{"formula": "TiAgTeSe", "sg": "R3m", "case": "at a pressure of 8 GPa", "xc": "DFT-LDA", "mean density of states in a window of roughly ±0.2 eV centred on EF [states/eV per atom]": 0.668, "Fermi-surface average of vF [10⁵ m/s]": 3.648}